1. beta-LaSc3(BO3)4 (R32): r²SCAN net magnetization 0.00 μ_B/atom
2. triclinic RuIn15Ag16Te24Se8 (P1): r²SCAN+rVV10 (remark: the magnetic order is undecided) net magnetization 0.02 μ_B/atom
3. SiTeS (C2/m): HSE06 net magnetization 0.00 μ_B/atom
4. alpha-strontium uranate: r²SCAN net magnetization 0.00 μ_B/atom
5. monoclinic V2P5O16 (P2/c): r²SCAN (remark: the magnetic order is undecided) net magnetization 0.13 μ_B/atom
6. tetragonal Zn4Mg8Pr (I4/mmm): r²SCAN (remark: 4f moments left out) net magnetization 0.00 μ_B/atom
7. monoclinic Ba2CoP2O8 (P21/c): r²SCAN+U net magnetization 0.00 μ_B/atom
8. monoclinic PdRh24Co23As24 (Pm): r²SCAN (remark: the magnetic order is undecided) net magnetization 0.26 μ_B/atom
9. orthorhombic Gd2RbSe6 (Immm): r²SCAN (remark: the magnetic order is undecided) net magnetization 1.52 μ_B/atom
10. orthorhombic GaY3O6 (Cmc21): HSE06 net magnetization 0.00 μ_B/atom
11. alpha-PbO (P4/nmm): r²SCAN+rVV10 net magnetization 0.00 μ_B/atom
12. trigonal Ta16Ba7NaO48 (P-31m): r²SCANh net magnetization 0.00 μ_B/atom
13. 4H-Ag (P63/mmc): r²SCAN+rVV10 net magnetization 0.00 μ_B/atom
14. Pd72CuSi23 (P1): r²SCAN net magnetization 0.00 μ_B/atom
15. LaTaO4 (Cmc21): r²SCAN net magnetization 0.00 μ_B/atom
16. trigonal Zr5MnBa24O36 (P-3): r²SCAN (remark: the magnetic order is undecided) net magnetization 0.05 μ_B/atom